Calculated properties

compound & method & remark & closest W separation at the energetically most favourable adsorption site [Å] & vertical adatom height in the most favourable adsorption site, referenced to the clean surface's outermost atom [Å] & Bader charge at the lowest-energy site [e] & magnitude of the Hirshfeld atomic spin population N↑ − N↓ of the adatom at the minimum-energy site [Bohr magnetons] \\
\hline
single Cu adatom on the W_0.75In_0.25 top layer of W(110) & r2SCAN+rVV10 & the added element's arrangement is assumed & 2.55 & 1.12 & -0.27 & 0.00 \\